First-principles data

## ordered Hf<sub>0.5</sub>Zr<sub>0.5</sub>O<sub>2</sub> (P2<sub>1</sub>), Pt<sub>i</sub>, ordered alloy
DD-RSH-CAM results
remark: a further charge may be stable; a lower state may be missing; this method missed its lab check
max. stable charge state q: 4 e

## ordered GeSe<sub>0.25</sub>S<sub>0.75</sub> (P-1), Mo<sub>i</sub>, ordered alloy
DD-RSH-CAM results
remark: a lower state may be missing; a charge may not be stable; a further charge may be stable; this method missed its lab check
max. stable charge state q: 4 e
lowest stable charge state q: -4 e

## ferroelectric LiTaO3 (R3c), Mn on Ta's site
r²SCAN with HSE06 band edges results
remark: this method missed its lab check
max. stable charge state q: 2 e
lowest stable charge state q: -3 e

## rhombohedral LaAlO3 (R-3c), In on Al's site
r²SCAN with HSE06 band edges results
max. stable charge state q: 1 e
lowest stable charge state q: 0.00 e

## rhombohedral BaTiO<sub>3</sub> (R3m), Y<sub>Ba</sub>
HSE06 results
remark: a further charge may be stable; this method missed its lab check
max. stable charge state q: 1 e
lowest stable charge state q: 0.00 e

## BiSbTe<sub>3</sub> (P2/m), Sr<sub>Bi</sub>, ordered alloy
DD-RSH-CAM results
remark: this method missed its lab check
max. stable charge state q: 0.00 e
lowest stable charge state q: -1 e

## GaAlSb2 (P-4m2), Pd on Al's site, an ordered alloy
DD-RSH-CAM results
remark: a further charge may be stable
max. stable charge state q: 0.00 e
lowest stable charge state q: -2 e

## MgAl<sub>2</sub>O<sub>4</sub> spinel, Sr<sub>Al</sub>
HSE06 results
remark: a lower state may be missing; a further charge may be stable; not checked against measurements
max. stable charge state q: 1 e
lowest stable charge state q: -1 e

## ordered AlSb<sub>0.125</sub>As<sub>0.875</sub> (F-43m), Cr<sub>i</sub>, ordered alloy
HSE06 results
remark: a lower state may be missing; a charge may not be stable; a further charge may be stable; this method missed its lab check
max. stable charge state q: 2 e

## luzonite Ga<sub>0.75</sub>Al<sub>0.25</sub>As (P-43m), F<sub>i</sub>, ordered alloy
HSE06 results
remark: a lower state may be missing; this method missed its lab check
max. stable charge state q: 1 e
lowest stable charge state q: -1 e

## orthorhombic Sb2Se3 (Pnma), Gd on Sb's site, on the 4c site with 6 Se neighbours at a mean 2.95 Å
DD-RSH-CAM results
remark: a charge may not be stable
max. stable charge state q: 2 e

## rhombohedral Bi2Te3 (R-3m), H on Te's site, on the 6c site with 3 Bi + 2 Te neighbours at a mean 3.36 Å
HSE06 results
remark: a charge may not be stable; this method missed its lab check
max. stable charge state q: 1 e
lowest stable charge state q: -3 e

## InSb-I, K<sub>i</sub>
HSE06 results
remark: a lower state may be missing; this method missed its lab check
max. stable charge state q: 1 e
lowest stable charge state q: 0.00 e

## galena (PbS) (Fm-3m), C<sub>i</sub>
HSE06 results
remark: a lower state may be missing; a charge may not be stable; this method missed its lab check
max. stable charge state q: 4 e
lowest stable charge state q: -2 e

## ordered AlSb<sub>0.5</sub>As<sub>0.5</sub> (P-4m2), W<sub>i</sub>, ordered alloy
HSE06 results
remark: a lower state may be missing; a further charge may be stable; a charge may not be stable; this method missed its lab check
max. stable charge state q: 2 e

## monoclinic As<sub>2</sub>Se<sub>3</sub> (P2<sub>1</sub>/c), Ir<sub>As</sub>, 4e Wyckoff site, 3 Se neighbours, mean distance 2.43 Å
HSE06 results
remark: a lower state may be missing; a charge may not be stable; a further charge may be stable
max. stable charge state q: 2 e
lowest stable charge state q: -3 e

## ordered AlSb<sub>0.75</sub>As<sub>0.25</sub> (P-43m), Sn<sub>As</sub>, ordered alloy
r²SCAN+rVV10 with HSE06 band edges results
remark: this method missed its lab check
max. stable charge state q: 0.00 e
lowest stable charge state q: -1 e

## Zn2SnO4 (P4122), Sc on Zn's site, on the 4a site with 6 O neighbours at a mean 2.13 Å
DD-RSH-CAM results
remark: a further charge may be stable; this method missed its lab check
max. stable charge state q: 1 e
lowest stable charge state q: 0.00 e

## Ca on W's site in free-standing monolayer 2H-WS2
HSE06 results
remark: a further charge may be stable; a charge is only barely stable
upper limit of the stable charge-state range: 1 e
minimum stable defect charge q<sub>min</sub>: -2 e

## stibnite Sb<sub>2</sub>S<sub>3</sub>, N<sub>i</sub>
HSE06 results
remark: a lower state may be missing; a further charge may be stable; this method missed its lab check
max. stable charge state q: 5 e
lowest stable charge state q: -3 e

## ordered Mg<sub>0.75</sub>Cd<sub>0.25</sub>Te (P-43m), H<sub>Te</sub>, ordered alloy
DD-RSH-CAM results
remark: this method missed its lab check
max. stable charge state q: 1 e
lowest stable charge state q: -1 e

## rock-salt PbSe, In<sub>Pb</sub>
DD-RSH-CAM results
remark: a charge may not be stable; a further charge may be stable; this method missed its lab check
max. stable charge state q: 1 e
lowest stable charge state q: -1 e

## argutite (germanium dioxide), substitutional Gd impurity at the Ge site
HSE06 results
remark: a further charge may be stable; not checked against measurements
max. stable charge state q: 1 e
lowest stable charge state q: -1 e

## tetragonal PbTiO<sub>3</sub> (P4mm), Au<sub>Pb</sub>
HSE06 results
max. stable charge state q: 1 e
lowest stable charge state q: -1 e

## ordered Mg<sub>0.25</sub>Zn<sub>0.75</sub>Se (P-43m), C<sub>Se</sub>, ordered alloy
DD-RSH-CAM results
remark: a charge may not be stable; a further charge may be stable
max. stable charge state q: 4 e

## AlSb (F-43m), Ir on Al's site
DD-RSH-CAM results
remark: a charge may not be stable
max. stable charge state q: 2 e

## zinc-blende ZnS (F-43m), Al on Zn's site
HSE06 results
remark: this method missed its lab check
max. stable charge state q: 1 e
lowest stable charge state q: 0.00 e

## cubic CdS (F-43m), Sc<sub>Cd</sub>
r²SCAN with HSE06 band edges results
remark: a further charge may be stable; this method missed its lab check
max. stable charge state q: 1 e
lowest stable charge state q: 0.00 e

## ZrSiO4 (I41/amd), Mn on Si's site
HSE06 results
remark: a charge may not be stable; this method missed its lab check
max. stable charge state q: 2 e

## Al<sub>7</sub>BN<sub>8</sub> (Cm), Pd<sub>i</sub>, ordered alloy
r²SCAN with HSE06 band edges results
remark: a lower state may be missing; a charge may not be stable; a further charge may be stable
max. stable charge state q: 4 e

## ordered Ga<sub>0.875</sub>Al<sub>0.125</sub>As (F-43m), Li<sub>Ga</sub>, ordered-alloy host, Wyckoff position 24g, coordinated by 4 As atoms (mean bond length 2.46 Å)
r²SCAN with HSE06 band edges results
remark: a further charge may be stable
max. stable charge state q: 0.00 e
lowest stable charge state q: -2 e

## GaAl3P4 (P-43m), Si on Ga's site, an ordered alloy
DD-RSH-CAM results
remark: this method missed its lab check
max. stable charge state q: 1 e
lowest stable charge state q: 0.00 e